First-principles data

* CsAgMgTe2 (I-4m2), -1.5% uniaxial deformation along [100]: r2SCAN elastic strain energy 1.071 meV/atom, uniaxial tensile stress (negative in compression) -0.673 GPa
* TiZrSnS6 (Cm), +1.6% biaxial strain parallel to (001): optB88-vdW computed Eg^dir 0.759 eV
* Au6As2O6SeS (R3), on the lattice of Ag6As2O6SeS: HSE06 computed E_gap 2.1 eV
* CaMg2Sb2 (P-3m1), +2% biaxial strain in the (0001) plane: PBEsol conduction-band effective mass 0.29 m_e